{"compound": "GeH4 adsorbed on amorphous SiO2 with 4.1 OH per nm²", "system": "coverage 0.69 per nm², intact", "method": "HSE06-D3//r2SCAN+rVV10", "remark": "the same calculation in r2SCAN+rVV10 missed its lab check; one small patch, and a learned potential made the glass; the surface is metastable, as it has a lower form", "adsorption energy (negative if bound) [eV]": -0.42}
{"compound": "EtOH adsorbed on hydroxylated bixbyite In2O3(111), with 3.4 bridging OH per nm²", "system": "0.56 intact molecules per nm²", "method": "r2SCAN+rVV10", "remark": "not checked against measurements", "adsorption energy (negative if bound) [eV]": -1.30}
{"compound": "adsorbed TiCl4 on an isolated S-deficient MoS2 monolayer, one out of every 16 upper-face S atoms being absent", "system": "0.72 intact molecules per nm²", "method": "HSE06-D3//r2SCAN+rVV10", "remark": "not checked against measurements", "adsorption energy (negative if bound) [eV]": -0.79}
{"compound": "2,2,6,6-tetramethyl-3,5-heptanedione (enol) adsorbed on Si(100)-(2×1), with one Cl on each dimer atom", "system": "0.42 intact molecules per nm²", "method": "HSE06-D3//r2SCAN+rVV10", "remark": "not checked against measurements", "adsorption energy (negative if bound) [eV]": -0.56}
{"compound": "SiMe3(NMe2) adsorbed on Ru(0001), with a full layer of H in fcc hollows", "system": "coverage 0.99 per nm², intact", "method": "rev-vdW-DF2", "remark": "not checked against measurements", "adsorption energy (negative if bound) [eV]": -0.62}
{"compound": "AlCl3 on amorphous Si3N4 bearing F and NH at 4.3 and 4.3 per nm², respectively", "system": "0.86 intact molecules per nm²", "method": "r2SCAN+rVV10", "remark": "not checked against measurements; one small patch, and a learned potential made the glass; counts from the monomer, though the vapour can be largely dimers; the surface is metastable, as it has a lower form", "adsorption energy (negative if bound) [eV]": -1.75}
{"compound": "Mo(NtBu)2(NMe2)2 adsorbed on Mo(110), with half a layer of O in threefold hollows (2×1)", "system": "coverage 0.55 per nm², intact", "method": "r2SCAN+rVV10", "remark": "not checked against measurements", "adsorption energy (negative if bound) [eV]": -2.57}
{"compound": "cyclo[C(CH2CH3)(SiI3)CHCHCHCH]* on Ru/Si-terminated CsCl-type RuSi(110)", "method": "RPBE//rev-vdW-DF2", "remark": "the same calculation in rev-vdW-DF2 missed its lab check", "adsorption energy (negative if bound) [eV]": 0.12, "formation energy (against CH4(g), SiH4(g), HI(g) and H2(g)) [eV]": 6.69}